Calculated properties

Compound; Symmetry; Case; Functional; Result
triclinic Al3 Ca3 N5; P-1; -; r²SCAN+rVV10; "calculated density 3.13 g cm⁻³; ΔE vs. competing phases -4 meV atom⁻¹; cohesive energy of the solid 5.25 eV atom⁻¹"
cubic Ba2 O6 Sr1 U1; Fm-3m; -; PBEsol with ACBN0's U's; average p-shell U value of the most electronegative anion from the ACBN0 functional 7.0 eV
TiGeO4; I41md; (100) surface; DFT (r2SCAN); γ_surf 0.7 J/m2
monoclinic Cu6 S8 Se4 Sn3 Zn3; Cm; -; hybrid DFT (HSE06); calculated direct band gap 0.93 eV